Computed values

| Compound | Space group | Theory | Remark | Result |
|---|---|---|---|---|
| Ca2NiN2 | No. 12 | DFT (PBEsol) | - | mass density 3.775 g/cm3; average nearest-neighbor distance 2.032 angstrom; length of lattice vector a 10.60 angstrom; unit-cell edge length b 4.895 angstrom; unit cell dimension c 6.720 angstrom; angle β between the conventional lattice vectors a and c 122.6 degrees |
| La4RuNi3 | No. 25 | DFT (r2SCAN) | doubtful: it relaxed to a cell whose proportions differ from the given one's by over 8%; without LO-TO splitting | highest Γ-point phonon frequency 136 1/cm |